DFT results

Calculations on Zn2SiTe4 (space group #82) (light: 520, lifetime: 1, gap: HSE06, bands: semilocal) with AMSET (on r2SCAN's bands) yield an electron mobility μ_n in the solar cell of 118.4 cm²/(V s) and a hole drift mobility in the PV cell of 126.2 cm²/(V s).
With AMSET (on r2SCAN+U's bands), we obtain for Ti2SnO6 (space group #136) (light: sun, lifetime: 1, gap: HSE06, bands: semilocal) an electron mobility μ_n in the solar cell of 44.3 cm²/(V s) and a hole drift mobility in the PV cell of 33.8 cm²/(V s).
Calculations on PbZrS3 (space group Pnma) with AMSET (on r2SCAN's bands) yield an electron mobility μ_n in the solar cell of 15.5 cm²/(V s) and a hole drift mobility in the PV cell of 14.2 cm²/(V s).
With AMSET (on r2SCAN's bands), we obtain for cadmium thiogallate (CdGa2S4) an electron mobility μ_n in the solar cell of 142.5 cm²/(V s) and a hole drift mobility in the PV cell of 9.5 cm²/(V s).
Calculations on Sr2Sn (space group #62) with AMSET (on r2SCAN's bands) yield an electron mobility μ_n in the solar cell of 144.2 cm²/(V s) and a hole drift mobility in the PV cell of 40.4 cm²/(V s).
With AMSET (on r2SCAN+U's bands), we obtain for Ti3SnO8 (space group Cmmm) (light: sun, lifetime: 1, gap: HSE06, bands: semilocal) an electron mobility μ_n in the solar cell of 34.1 cm²/(V s) and a hole drift mobility in the PV cell of 21.5 cm²/(V s).
Calculations on SbSiTe3 (space group #148) with AMSET (on r2SCAN's bands) yield an electron mobility μ_n in the solar cell of 381.2 cm²/(V s) and a hole drift mobility in the PV cell of 46.1 cm²/(V s).
With AMSET (on r2SCAN's bands), we obtain for Bi6TiO8(PO4)2 (space group #5) an electron mobility μ_n in the solar cell of 2.4 cm²/(V s) and a hole drift mobility in the PV cell of 1.0 cm²/(V s).
Calculations on Cu2CdGeTe2S2 (space group #5) with AMSET (on r2SCAN's bands) yield an electron mobility μ_n in the solar cell of 1286.2 cm²/(V s) and a hole drift mobility in the PV cell of 126.3 cm²/(V s).
With AMSET (on r2SCAN's bands), we obtain for AsSe2 (space group P21) an electron mobility μ_n in the solar cell of 65.4 cm²/(V s) and a hole drift mobility in the PV cell of 20.4 cm²/(V s).
Calculations on ordered Sb2Se1.5S1.5 (space group #26) with AMSET (on r2SCAN's bands) (remark: without piezoelectric scattering) yield an electron mobility μ_n in the solar cell of 39.2 cm²/(V s) and a hole drift mobility in the PV cell of 8.0 cm²/(V s).
Calculations on BaTe3 (space group #113) with AMSET (on r2SCAN's bands) yield an electron mobility μ_n in the solar cell of 22.4 cm²/(V s) and a hole drift mobility in the PV cell of 7.7 cm²/(V s).
With AMSET (on r2SCAN's bands), we obtain for Ag2S3 (space group #43) (remark: relaxed again to a c axis 9% shorter than its try's) an electron mobility μ_n in the solar cell of 22.3 cm²/(V s) and a hole drift mobility in the PV cell of 18.0 cm²/(V s).
With AMSET (on r2SCAN's bands), we obtain for CaZnSiO4·H2O (space group Cc) an electron mobility μ_n in the solar cell of 38.9 cm²/(V s) and a hole drift mobility in the PV cell of 0.8 cm²/(V s).
With AMSET (on r2SCAN's bands), we obtain for CuGa3As2Se2 (space group #115) an electron mobility μ_n in the solar cell of 4436.2 cm²/(V s) and a hole drift mobility in the PV cell of 119.1 cm²/(V s).
Calculations on La3CuSnSe7 (space group #173) (light: 520, lifetime: 1, gap: HSE06, bands: semilocal, shift: -0.53) with AMSET (on r2SCAN's bands) (remark: with an input set by hand) yield an electron mobility μ_n in the solar cell of 13.8 cm²/(V s) and a hole drift mobility in the PV cell of 8.7 cm²/(V s).
With a device simulation on DFT inputs, we obtain for CuP4Se4I (space group Cmce) (light: 405, lifetime: 1, gap: HSE06, bands: semilocal, electron mobility: 5, hole mobility: 5) (remark: with an input set by hand) an electron mobility μ_n in the solar cell of 5.0 cm²/(V s) and a hole drift mobility in the PV cell of 5.0 cm²/(V s).
With AMSET (on r2SCAN's bands), we obtain for chalcopyrite CdSnP2 (space group I-42d) (light: sun, lifetime: 1, gap: G0W0, bands: semilocal) an electron mobility μ_n in the solar cell of 3276.7 cm²/(V s) and a hole drift mobility in the PV cell of 229.3 cm²/(V s).
With AMSET (on r2SCAN's bands), we obtain for BiIn2Se4I (space group #62) an electron mobility μ_n in the solar cell of 14.2 cm²/(V s) and a hole drift mobility in the PV cell of 2.4 cm²/(V s).
With AMSET (on r2SCAN's bands), we obtain for WMo3Se8 (space group P-6m2) an electron mobility μ_n in the solar cell of 1132.8 cm²/(V s) and a hole drift mobility in the PV cell of 375.4 cm²/(V s).
With AMSET (on r2SCAN's bands), we obtain for ullmannite-type IrSbSe (space group P213) (light: sun, lifetime: 1, gap: G0W0, bands: semilocal) an electron mobility μ_n in the solar cell of 42.1 cm²/(V s) and a hole drift mobility in the PV cell of 203.1 cm²/(V s).
Calculations on ordered Mg0.5Hg0.5SnP2 (space group #82) with AMSET (on r2SCAN's bands) yield an electron mobility μ_n in the solar cell of 1348.3 cm²/(V s) and a hole drift mobility in the PV cell of 74.3 cm²/(V s).
Calculations on AgAlTe2 (space group I-42d) with AMSET (on r2SCAN's bands) yield an electron mobility μ_n in the solar cell of 608.6 cm²/(V s) and a hole drift mobility in the PV cell of 89.6 cm²/(V s).
With AMSET (on r2SCAN's bands), we obtain for ZnSiAsP (space group #9) (light: 520, lifetime: 1, gap: HSE06, bands: semilocal) an electron mobility μ_n in the solar cell of 527.8 cm²/(V s) and a hole drift mobility in the PV cell of 602.2 cm²/(V s).
Calculations on Bi2InSe4I (space group Cmcm) (light: 638, lifetime: 1, gap: HSE06, bands: semilocal) with AMSET (on r2SCAN's bands) yield an electron mobility μ_n in the solar cell of 41.8 cm²/(V s) and a hole drift mobility in the PV cell of 4.2 cm²/(V s).
Calculations on CdBe2Se3 (space group Fdd2) with AMSET (on r2SCAN's bands) yield an electron mobility μ_n in the solar cell of 175.6 cm²/(V s) and a hole drift mobility in the PV cell of 50.9 cm²/(V s).
Calculations on Na3BiO4 (space group #13) with AMSET (on r2SCAN's bands) yield an electron mobility μ_n in the solar cell of 42.4 cm²/(V s) and a hole drift mobility in the PV cell of 1.0 cm²/(V s).